1. Si-I, C_Si-Cr_i associate, charge 0, spin 2, about Cs symmetry, nucleus: Cr with 1 C at 2.08 Å and 8 Si at 2.39 to 2.95 Å, part of the defect and with the most spin: PBEsol on HSE06 geometries (remark: not checked against measurements) CQ(⁵³Cr) -12.3 MHz
2. β-Ga2O3, point defect Cr_Ga, charge +2, spin 1/2, on the Ga site with 4 O at a mean 1.84 Å, about Cs symmetry, nucleus: Cr with 4 O at 1.67 to 1.71 Å, part of the defect and with the most spin: r²SCAN on HSE06 geometries (remark: not checked against measurements) CQ(⁵³Cr) 13.0 MHz